Q: What does DFT (r2SCAN) give for a Zn atom (bonded to 5 O at 2.00 to 2.27 Å) in amorphous InGaZnO4 quenched at 3 K/ps (defect-free, quenched sample 4) (remark: such values missed their lab check; a learned potential made the glass)?
A: The C_Q(⁶⁷Zn) is -20.0 MHz and the EFG asymmetry parameter η is 0.64.